{"compound": "rhombohedral calcium magnesium vanadium oxide CaMg₃VO₅", "space_group": "R3m", "method": "r2SCAN+U", "largest atomic moment [μB]": 2.15, "magnetisation [T]": 0.00, "lead of parallel spins over the best other order [meV per magnetic atom]": -228}
{"compound": "monoclinic platinum silver oxide Pt₃AgO", "space_group": "Pm", "method": "r²SCAN", "density [g/cm³]": 15.89, "energy above competing phases [meV/atom]": 128, "cohesive energy [eV/atom]": 4.66, "states at Fermi level [per eV per atom]": 0.62}
{"compound": "triclinic GeSi₂O₂", "space_group": "P1", "method": "r²SCAN", "volume [Å³/atom]": 16.6}
{"compound": "monoclinic indium gallium vanadium oxide InGaV₂O₆", "space_group": "Cm", "method": "r2SCAN+U", "calculated band gap [eV]": 0.94}
{"compound": "B1 magnesium selenide", "system": "type: zinc blende", "method": "the RPA on a second structure type (on r2SCAN's orbitals)", "relative energy of the zinc-blende form by the RPA [meV per atom]": 11, "absolute RPA energy difference from the zinc-blende form [meV per atom]": 11}
{"compound": "trigonal lithium rhodium hydride Li₁₀Rh₂H₇", "space_group": "P3̄m1", "method": "r²SCAN", "remark": "the magnetic order is undecided", "largest atomic moment [μB]": 0.25, "lead of parallel spins over the best other order [meV per magnetic atom]": -0.7}
{"compound": "orthorhombic tantalum iridium silicide TaIrSi", "space_group": "Pnma", "method": "r2SCAN+rVV10", "shear modulus [GPa]": 143, "Young's modulus [GPa]": 367}
{"compound": "monoclinic barium gold indium oxide BaAuInO₄", "space_group": "C2/c", "method": "r²SCAN", "volume [Å³/atom]": 15.5}
{"compound": "monoclinic FeTiO₃F", "space_group": "P2₁", "method": "r2SCAN+U", "volume [Å³/atom]": 10.8}
{"compound": "orthorhombic nickel gallium fluoride NiGaF₅", "space_group": "C222₁", "method": "r2SCAN+U", "largest atomic moment [μB]": 1.75, "magnetisation [T]": 0.00, "lead of parallel spins over the best other order [meV per magnetic atom]": -16}
{"compound": "Sb2F5", "space_group": "C2", "method": "r2SCAN+rVV10", "formation energy [eV/atom]": -2.38}
{"compound": "monoclinic copper zinc sulfide Cu₄ZnS₃", "space_group": "C2", "method": "r2SCANh", "calculated band gap [eV]": 1.39}
{"compound": "monoclinic chromium tin selenide Cr₂SnSe₅", "space_group": "P2₁/m", "method": "r2SCAN+rVV10", "remark": "the magnetic order is undecided", "largest atomic moment [μB]": 3.09, "magnetisation [T]": 0.39, "size of the spin polarisation at Fermi level [%]": 100, "lead of parallel spins over the best other order [meV per magnetic atom]": 0.0}
{"compound": "orthorhombic erbium nickel scandium oxide ErNi₂ScO₅", "space_group": "Pbam", "method": "r2SCAN+U", "volume [Å³/atom]": 10.7}
{"compound": "SrMn3O4", "space_group": "Pnma", "method": "r2SCAN+U", "volume [Å³/atom]": 12.4}
{"compound": "orthorhombic ThFeCH", "space_group": "Pmmm", "method": "r²SCAN", "bulk modulus [GPa]": 147}
{"compound": "tetragonal cerium titanium germanide CeTiGe₂", "space_group": "P4/mmm", "method": "r²SCAN", "net magnetic moment [μB/atom]": 0.00}
{"compound": "triclinic V₂B₂O₅", "space_group": "P1̄", "method": "r2SCAN+U", "shear modulus [GPa]": 48, "Young's modulus [GPa]": 128}
{"compound": "Ti4Te5", "space_group": "C2/m", "system": "no spin", "method": "r2SCAN+rVV10", "volume [Å³/atom]": 23.5}
{"compound": "monoclinic Zr₈C₄N₃", "space_group": "C2/m", "method": "the RPA on formation and cohesion (on r2SCAN's orbitals)", "remark": "from hcp Zr", "formation energy by the RPA [eV per atom]": -1.34}
{"compound": "rhombohedral nickel germanide Ni₉Ge", "space_group": "R3̄m", "method": "r²SCAN", "bulk modulus [GPa]": 215}
{"compound": "Co2Sn13", "space_group": "P-1", "method": "r²SCAN", "volume [Å³/atom]": 25.9}
{"compound": "Cu2BeO3", "space_group": "P-4m2", "method": "r2SCAN+U", "lead of the best altermagnetic order over the best other [meV per magnetic atom]": -1.5}
{"compound": "monoclinic Ba₂SiTe₄", "space_group": "P2₁/m", "system": "(112̄) surface plane", "method": "r²SCAN", "surface energy [J/m2]": 0.29}